Computed values

monoclinic YInSb2O8 (P2/c)
functional: HSE06 hybrid DFT
computed direct gap E_g^dir: 3.68 eV
computed energy gap including spin-orbit interaction: 3.69 eV
density: 6.39 g/cm³
energy relative to competing phases: 28 meV/atom